Relaxed structures from a DFT study of interstitial O near the interface of SiO2 on 4H-SiC(1-100)

They can include metastable forms and reference structures, such as a clean host or a free molecule. Learned potentials proposed many of the starting structures, and made any amorphous part.

A periodic cell (C160H8O139Si224, charge -1, net moment 1 μB), relaxed in HSE06:
531
Lattice="12.3112 10.0772 0 -12.3112 10.0772 0 -0.1149 0.7693 25.09" pbc="T T T"
C 4.58 7.189 0.112
Si -4.689 5.157 0.2
Si 4.515 5.273 0.159
C -4.548 7.062 0.205
C 7.755 7.066 0.184
C -7.705 7.183 0.163
C 1.479 7.18 0.234
H -9.277 10.022 0.186
H 3.031 10.032 0.182
Si -4.692 15.235 0.184
Si 4.524 15.348 0.188
Si 1.469 5.288 0.319
Si 1.475 15.366 0.332
C 1.488 17.254 0.251
Si -1.569 5.135 0.37
C -1.573 7.027 0.376
Si -1.568 15.216 0.37
C -1.573 17.107 0.379
Si 6.136 7.764 1.004
C -6.25 14.637 1.029
Si 3.019 2.778 1.128
C -3.164 4.531 1.145
Si -9.255 7.755 1.142
Si -6.147 7.759 1.062
Si 3.047 7.758 1.121
Si -6.223 12.754 1.134
Si 3.024 12.857 1.136
C -3.168 14.607 1.132
C 6.073 14.646 1.063
Si -0.022 2.639 1.177
Si -3.129 2.684 1.248
C -0.016 4.528 1.185
C 3.027 4.673 1.18
Si -3.099 7.747 1.209
Si 9.204 7.741 1.211
Si -0.036 7.755 1.19
C -9.27 9.623 1.208
C -6.147 9.641 1.17
C -3.119 9.641 1.193
C -0.08 9.634 1.206
C 3.038 9.626 1.202
C 6.159 9.648 1.16
C 9.188 9.641 1.2
Si -0.021 12.724 1.175
Si -3.132 12.765 1.234
Si 6.095 12.76 1.153
C -0.014 14.608 1.19
C 3.032 14.749 1.197
Si -0.033 17.83 1.202
C -0.081 19.709 1.214
C 1.526 2.081 2.041
Si -7.721 10.271 2.032
Si 4.59 10.272 2.029
C -7.766 12.17 2.005
C 1.526 12.161 2.041
C 4.548 12.172 2.013
C -1.571 2.071 2.088
Si -10.814 10.262 2.058
Si -4.65 10.252 2.095
Si -1.591 10.26 2.108
Si 1.497 10.268 2.052
Si 7.657 10.251 2.106
Si 10.718 10.25 2.123
C -4.686 12.14 2.058
C -1.573 12.154 2.082
C 7.628 12.151 2.083
Si 6.087 5.203 2.843
C 6.08 7.099 2.753
Si -6.2 5.211 2.885
Si -3.133 5.205 2.928
Si 3.034 5.247 2.945
C -6.159 7.11 2.859
C -0.033 7.098 2.946
C 3.032 7.134 2.908
Si -3.145 15.278 2.923
C 3.059 17.21 2.925
Si -0.034 5.197 2.956
C -3.104 7.101 2.956
Si -0.034 15.282 2.964
Si 3.044 15.325 2.961
C -3.13 17.167 2.956
C -0.024 17.178 2.951
Si 7.564 7.707 3.72
Si -1.573 2.697 3.849
Si 1.509 2.703 3.825
C -4.669 4.588 3.81
C -1.586 4.588 3.824
C 1.506 4.594 3.845
C 4.572 4.593 3.797
Si -7.703 7.746 3.789
Si -4.646 7.73 3.818
Si -1.567 7.73 3.842
Si 1.502 7.746 3.824
Si 4.583 7.741 3.763
C -10.808 9.631 3.832
C -7.716 9.633 3.81
C 1.496 9.634 3.827
C 4.59 9.632 3.808
Si -7.748 12.778 3.798
Si -4.671 12.757 3.813
Si -1.576 12.787 3.841
Si 1.511 12.785 3.825
Si 4.571 12.781 3.807
Si 7.652 12.775 3.843
C -4.694 14.625 3.763
C -1.592 14.671 3.825
C 4.586 14.673 3.813
Si 1.519 17.82 3.838
C -4.642 9.617 3.852
C -1.577 9.619 3.861
C 7.654 9.597 3.858
C 10.734 9.614 3.877
C 1.51 14.674 3.852
Si -1.566 17.798 3.874
Si -0.023 0.184 4.742
C -0.031 2.084 4.72
Si -9.263 10.256 4.709
Si -6.189 10.254 4.711
Si -3.109 10.26 4.738
Si -0.033 10.265 4.726
Si 3.046 10.258 4.702
Si 6.123 10.252 4.715
C -6.208 12.143 4.688
C -9.27 12.153 4.705
C -3.119 12.157 4.714
C -0.034 12.161 4.713
C 3.042 12.155 4.704
C 6.11 12.15 4.698
C 9.198 12.152 4.723
Si 9.197 10.243 4.762
C 7.308 6.985 5.412
O 8.627 7.429 5.543
Si -4.755 15.22 5.541
Si -4.647 5.222 5.593
Si -1.576 5.225 5.602
Si 1.496 5.229 5.618
Si 4.559 5.215 5.578
C -7.682 7.121 5.575
C -4.633 7.115 5.594
C -1.568 7.116 5.612
C 1.49 7.123 5.606
C 4.533 7.111 5.559
Si -1.559 15.339 5.604
Si 1.515 15.312 5.627
Si 4.596 15.303 5.59
C -1.347 17.194 5.623
C 1.59 17.199 5.618
Si -0.027 2.716 6.494
C -3.104 4.593 6.487
C -0.043 4.605 6.5
C 3.036 4.592 6.495
Si -9.209 7.742 6.489
Si -6.161 7.744 6.477
Si -3.1 7.745 6.492
Si -0.041 7.747 6.503
Si 3.029 7.742 6.478
Si 6.033 7.754 6.479
C -9.244 9.629 6.487
C -6.17 9.631 6.485
C -3.096 9.633 6.505
C -0.033 9.636 6.5
C 3.044 9.632 6.481
C 6.134 9.633 6.488
Si -9.271 12.78 6.476
Si -6.208 12.753 6.462
Si -3.114 12.811 6.48
Si -0.034 12.793 6.485
Si 3.044 12.783 6.474
Si 6.128 12.78 6.465
Si 9.219 12.773 6.503
C -6.246 14.617 6.469
C -3.142 14.722 6.453
C -0.037 14.671 6.505
C 3.06 14.671 6.501
C 6.125 14.668 6.469
Si 0.076 17.847 6.538
C 0.019 19.735 6.513
C 9.266 9.746 6.555
Si -2.66 18.005 6.699
C -7.732 12.138 7.333
C -4.65 12.161 7.346
C 4.588 12.155 7.329
C -1.535 2.118 7.416
C 1.506 2.091 7.368
Si -10.777 10.277 7.384
Si -7.714 10.252 7.361
Si -4.633 10.269 7.369
Si -1.563 10.279 7.392
Si 1.506 10.267 7.374
Si 4.591 10.262 7.356
Si 7.69 10.271 7.375
Si 10.805 10.288 7.431
C -1.57 12.182 7.387
C 1.496 12.158 7.357
C 7.662 12.166 7.361
C -6.155 7.119 8.247
C 6.143 7.116 8.24
Si -6.194 15.298 8.221
Si -3.105 15.331 8.248
Si 6.129 15.304 8.235
Si -3.097 5.232 8.264
Si -0.049 5.233 8.283
Si 3.051 5.226 8.279
C -3.094 7.126 8.268
C -0.037 7.126 8.288
C 3.06 7.121 8.267
Si -0.037 15.312 8.284
Si 3.062 15.303 8.285
C -3.069 17.205 8.324
C 0.011 17.196 8.315
C 3.085 17.197 8.279
Si 1.495 2.707 9.132
C -4.649 4.603 9.099
Si -7.675 7.734 9.147
Si 4.624 7.734 9.141
Si -4.628 7.754 9.15
Si 7.689 7.759 9.137
C -7.703 9.616 9.128
C -4.623 9.639 9.142
C 4.6 9.618 9.121
C 7.691 9.643 9.147
Si -7.716 12.784 9.077
Si -4.647 12.794 9.11
Si 1.491 12.778 9.124
Si 4.598 12.784 9.078
Si 7.668 12.792 9.122
C -4.656 14.679 9.082
Si -1.547 2.728 9.192
C -1.579 4.619 9.219
C 1.49 4.597 9.151
C 4.606 4.596 9.163
Si 1.515 7.748 9.151
Si -1.577 7.757 9.181
C -10.792 9.639 9.168
C -1.551 9.647 9.171
C 1.504 9.634 9.154
C 10.785 9.668 9.212
Si -1.558 12.805 9.176
C -1.582 14.693 9.201
C 1.5 14.665 9.153
C 4.617 14.673 9.169
Si 1.541 17.826 9.17
Si -1.538 17.856 9.186
C -9.251 12.129 9.915
C 3.056 12.125 9.907
Si -9.237 10.232 10.015
Si 3.066 10.23 10.003
Si -6.174 10.27 9.989
Si -3.089 10.285 10.039
Si 6.137 10.268 9.987
C -6.197 12.152 9.95
C -3.113 12.166 10.01
C 6.113 12.151 9.956
C 9.202 12.17 10.02
C 0 2.113 10.118
Si -0.02 10.279 10.079
Si 9.233 10.286 10.051
C -0.013 12.181 10.1
Si -0.005 20.363 10.105
Si -4.656 5.241 10.842
Si -4.658 15.324 10.825
Si 1.484 5.243 10.915
C -7.632 7.117 10.933
C -4.621 7.141 10.935
C 1.521 7.133 10.93
C 4.668 7.118 10.926
C 7.686 7.144 10.927
Si 1.491 15.318 10.915
C 1.538 17.209 10.948
Si 4.651 5.225 10.97
Si -1.591 5.268 11.02
C -1.596 7.161 10.991
Si 4.657 15.301 10.977
Si -1.589 15.351 11.008
C -1.578 17.24 11.007
Si -9.269 12.783 11.606
Si 3.041 12.78 11.6
C 3.037 4.594 11.737
Si -6.236 12.761 11.698
Si 6.074 12.757 11.704
C 3.043 14.667 11.738
C -3.187 4.573 11.785
Si 3.114 7.701 11.767
Si -6.125 7.813 11.827
Si -0.026 7.77 11.804
Si 6.183 7.811 11.821
C -9.221 9.575 11.801
C 3.079 9.573 11.787
C -6.162 9.687 11.756
C -3.083 9.707 11.83
C 6.143 9.684 11.754
C 9.227 9.704 11.84
Si -3.097 12.775 11.777
Si 9.215 12.771 11.788
C -6.099 14.633 11.839
C 6.214 14.63 11.85
C -3.188 14.653 11.768
Si -0.015 17.845 11.821
Si 3.126 17.777 11.782
Si -0.005 2.761 11.925
C -0.042 4.659 11.928
Si -3.13 7.831 11.867
C -0.014 9.634 11.878
Si -0.009 12.837 11.912
C -0.041 14.732 11.921
Si -3.127 17.904 11.864
C 0 19.71 11.9
Si -7.706 10.29 12.646
Si 4.598 10.283 12.638
C 1.619 12.134 12.642
C -7.787 12.18 12.583
C -4.701 12.209 12.623
C 4.519 12.173 12.581
C 7.609 12.205 12.63
C -1.569 2.095 12.711
C 1.624 2.061 12.655
Si -10.727 10.231 12.694
Si 1.575 10.23 12.678
Si -4.653 10.344 12.66
Si 7.654 10.337 12.662
C -1.572 12.175 12.701
Si -1.544 10.304 12.782
Si 10.77 10.299 12.787
O -3.614 4.95 13.138
O -3.614 15.029 13.123
O 3.281 6.93 13.221
O 3.302 16.999 13.232
O -0.072 7.111 13.306
O -0.053 17.183 13.323
Si 2.989 5.341 13.438
Si 2.996 15.411 13.44
O -5.915 7.516 13.456
O 6.387 7.511 13.452
O -3.331 7.58 13.499
Si -5.153 14.532 13.497
Si 7.157 14.527 13.508
O -3.338 17.652 13.498
Si 0.085 5.517 13.609
Si 0.091 15.586 13.609
H -1.639 2.483 13.736
H -1.641 12.567 13.724
O 2.133 2.537 13.934
O 2.125 12.605 13.926
O -4.99 12.922 13.86
O 7.318 12.917 13.868
H 4.632 9.834 14.045
H -7.656 9.846 14.054
Si -8.54 12.867 14.113
Si 3.764 12.856 14.111
O 1.566 5.257 14.185
O -10.561 9.738 14.23
O -4.69 9.74 14.177
O 1.732 9.729 14.212
O 7.607 9.735 14.179
O 1.572 15.321 14.182
O 4.002 4.414 14.316
Si -4.644 8.113 14.323
Si 7.659 8.108 14.319
O 4.004 14.478 14.318
O -1.485 9.845 14.359
O 10.825 9.845 14.367
O -5.677 5.123 14.845
O -0.916 5.104 14.808
O -5.68 15.199 14.836
O -0.909 15.167 14.807
O -8.106 12.173 15.48
O 4.192 12.164 15.481
O 2.799 7.754 15.734
Si 1.768 9.012 15.653
O 2.799 17.83 15.746
Si 1.773 19.092 15.667
O -4.647 7.837 15.917
O 7.66 7.833 15.914
Si -1.119 9.426 15.883
Si -1.12 19.501 15.889
O 0.243 8.54 15.953
O 0.247 18.622 15.961
O -1.281 3.103 16.448
Si -0.965 4.688 16.368
Si -0.96 14.764 16.37
Si -6.199 15.245 16.36
Si 6.11 15.242 16.367
O -7.231 6.415 16.46
O 5.083 6.419 16.451
O -1.281 13.18 16.458
O -2.347 8.691 16.602
O -2.345 18.756 16.602
O 2.294 10.104 16.742
Si -8.317 7.534 16.83
Si 3.992 7.534 16.82
O -10.014 10.103 16.761
O -0.791 10.705 16.794
O 11.51 10.703 16.803
Si -8.103 12.922 16.913
Si 4.205 12.919 16.911
O 5.492 13.867 16.95
O -6.822 13.877 16.954
O 2.96 3.851 17.105
O 0.459 4.929 17.139
O -2.174 5.448 17.102
O -7.673 9.029 17.091
O 4.633 9.029 17.084
O 2.964 13.933 17.111
O 0.462 15.006 17.144
O -2.168 15.53 17.099
O -4.879 5.273 17.239
Si -3.798 8.36 17.231
Si 8.512 8.356 17.226
O -4.872 15.347 17.224
Si -0.615 2.042 17.469
Si -0.607 12.117 17.471
O 0.933 2.427 17.718
Si -8.702 10.154 17.719
Si 3.601 10.153 17.709
O 0.941 12.503 17.718
Si 1.536 3.925 17.841
Si 1.54 14.003 17.846
O 4.195 11.648 17.921
O -8.109 11.651 17.922
Si -3.513 5.535 18.003
O -4.529 9.639 17.965
O 7.787 9.641 17.956
Si -3.51 15.611 17.996
O 3.254 7.114 18.204
O 3.26 17.195 18.218
O -3.634 7.144 18.325
O -3.639 17.218 18.323
O -1.284 2.155 18.926
O -1.271 12.22 18.93
O -3.445 4.372 19.148
O -3.442 14.442 19.136
O -9.096 9.607 19.193
O 3.2 9.602 19.18
O 1.809 4.332 19.377
O 1.811 14.405 19.384
Si 3.336 8.023 19.544
Si -4.303 10.206 19.502
Si 8.013 10.208 19.494
Si -8.97 8.027 19.557
O -2.734 9.797 19.641
O 9.581 9.796 19.637
O -4.435 11.867 19.778
O 7.878 11.868 19.775
O -7.495 7.768 20.149
O 4.816 7.769 20.128
O -0.614 8.181 20.345
Si -3.768 13.333 20.305
Si 8.541 13.333 20.311
O -0.608 18.258 20.353
Si -1.045 2.176 20.527
O 2.082 7.628 20.453
O -5.311 9.318 20.469
O 7.001 9.32 20.455
Si -1.04 12.251 20.532
O 2.085 17.712 20.463
Si -1.644 9.384 20.755
Si -1.64 19.463 20.752
Si 1.197 4.349 20.87
Si 1.203 14.425 20.88
O 0.177 3.105 21.008
O 0.396 5.755 21.044
O 11.524 10.738 21.044
O 0.183 13.179 21.017
O -2.423 2.802 21.088
Si 0.613 7.362 21.061
Si -6.209 8.07 21.074
Si 6.099 8.075 21.056
O -0.792 10.736 21.054
O -2.42 12.882 21.083
O 0.403 15.832 21.052
Si 0.618 17.44 21.072
O 6.925 6.689 21.245
O -5.383 6.682 21.253
O -4.542 14.269 21.418
O 7.767 14.263 21.431
O 2.415 4.142 21.948
O -2.628 8.963 21.956
O 9.689 8.969 21.954
O 2.424 14.225 21.958
Si -4.521 5.646 22.171
Si -4.518 15.73 22.158
O -3.076 16.502 22.341
O -3.08 6.42 22.355
O -6.837 8.345 22.529
O 5.463 8.369 22.502
O 0.62 7.906 22.567
O 0.628 17.981 22.579
Si -2.939 7.88 23.08
O -9.382 8.973 23.137
O 2.912 9.003 23.104
Si -2.933 17.959 23.074
Si 2.722 4.5 23.497
Si 2.733 14.584 23.508
Si 1.392 8.8 23.648
Si -7.844 8.924 23.628
Si 4.449 8.945 23.596
O 4.072 5.407 23.744
O -5 5.464 23.721
O -11.557 10.298 23.707
O 0.747 10.306 23.696
O -7.345 10.483 23.75
O 4.962 10.501 23.741
O -4.998 15.541 23.705
Si 1.4 18.868 23.665
O 4.084 15.491 23.768
O 1.439 5.414 23.911
O -4.311 8.225 23.92
O 8.001 8.223 23.902
O -1.826 10.939 23.91
O 10.485 10.939 23.917
O -4.668 10.964 23.878
O 7.643 10.973 23.881
O 1.451 15.496 23.922
H -1.635 5.491 24.049
H -1.625 15.573 24.048
O -1.667 8.102 24.061
O -1.666 18.18 24.062
Si -0.339 1.029 24.592
O 2.841 3.257 24.571
Si -0.34 11.113 24.585
Si -6.143 11.18 24.569
Si 6.166 11.196 24.567
Si -3.247 11.274 24.622
Si 9.063 11.275 24.63
O 2.85 13.338 24.579
O -6.363 12.786 24.748
O -0.102 2.646 24.787
O -0.102 12.728 24.785
O 5.957 12.803 24.76
O -3.234 12.894 24.824
O 9.076 12.895 24.837
